Compound  Space group  Functional  Result
YAuGa  Pnma  r2SCAN  unscreened plasma energy of the conduction electrons 4.10 eV; smallest principal Drude plasma energy ħω_p 3.79 eV; energy of the lowest-lying plasmon 13.22 eV; plasmonic quality factor −ε_1/ε_2 at 633 nm 0.13; solar-weighted absorptance of an optically thick sample 46 %; visible light transmittance of a 10 nm film 32 %
barium palladium sulfide (Ba₂PdS₃)  No. 71  r2SCAN+rVV10  bulk modulus 55 GPa
rhenium phosphide (ReP₄)  No. 61  r2SCAN shifted to the HSE06 gap  RI (long-wavelength limit) 3.83; optical permittivity ε_opt 14.7; refractive index at a wavelength of 589 nm 4.60; long-wavelength birefringence 0.170; birefringence at a wavelength of 589 nm 0.536; photon energy hν at the 1 per micron onset of direct absorption 1.78 eV
Ti-Nb-Al compound Ti₃NbAl₂  No. 164  r2SCAN  magnetization M 0.02 μ_B/atom
Ta-Mn compound Ta₇Mn₆  No. 166  r2SCAN  average net Bader charge per Ta atom 0.34 e; average net Bader charge per Mn atom -0.39 e
Ca5Pd2Bi  I4/mcm  r2SCAN  dip position in the reflection spectrum 420 nm; reflectivity at the dip wavelength 38 %
lanthanum iron zirconium nitride (LaFeZr₂N₄)  No. 63  r2SCAN  EFG tensor eigenvalue V_zz for La -9.61 ×10²¹ V/m²; electric field gradient asymmetry η at the lanthanum nucleus 0.78; magnitude of C_Q(La) 47.9 MHz; La NQR frequency ν_NQR (highest line) 9.59 MHz; EFG tensor eigenvalue V_zz for Fe 2.55 ×10²¹ V/m²; electric field gradient asymmetry η at the iron nucleus 0.53
Ba-Ir-Zn-Ga compound BaIrZnGa₂  No. 123  r2SCAN  reflectance (λ = 450 nm) 45 %; reflectance (λ = 550 nm) 43 %; reflectance (λ = 633 nm) 41 %; reflectance (λ = 650 nm) 42 %
Ag-Zn-In compound Ag₄ZnIn  No. 123  r2SCAN  average net Bader charge per Ag atom -0.16 e; average net Bader charge per Zn atom 0.34 e; average net Bader charge per In atom 0.31 e
Zr₂CBi₂  No. 166  r2SCAN+rVV10  bulk modulus 58 GPa
yttrium cobalt carbide (Y₄Co₃C₅)  No. 12  r2SCAN  T_CW 51 K
lanthanum cobalt nickel silicide (La₂Co₃NiSi₄)  No. 115  r2SCAN  density of states at the Fermi level 0.57 per eV per atom
MgZrZnGa  Pmmm  r2SCAN  EFG tensor eigenvalue V_zz for Mg 1.54 ×10²¹ V/m²; electric field gradient asymmetry η at the magnesium nucleus 0.25; magnitude of C_Q(Mg) 7.43 MHz; Mg NQR frequency ν_NQR (highest line) 2.20 MHz; EFG tensor eigenvalue V_zz for Zr -3.13 ×10²¹ V/m²; electric field gradient asymmetry η at the zirconium nucleus 0.49
strontium aluminum ruthenium oxide (Sr₂AlRuO₆)  No. 166  r2SCAN  EFG tensor eigenvalue V_zz for Ru 0.121 ×10²¹ V/m²; electric field gradient asymmetry η at the ruthenium nucleus 0.00; magnitude of C_Q(Ru) 1.35 MHz; Ru NQR frequency ν_NQR (highest line) 0.404 MHz
barium manganese vanadium oxide (BaMn₂V₂O₈)  No. 148  r2SCAN+U  bulk modulus 72 GPa
Ca-Pt-Ga compound Ca₂Pt₉Ga₆  No. 191  r2SCAN  Ca-3d N(E_F) per eV per Ca atom 0.14; Pt-5d N(E_F) per eV per Pt atom 0.25; Ga-4s N(E_F) per eV per Ga atom 0.059; Ga-4p N(E_F) per eV per Ga atom 0.36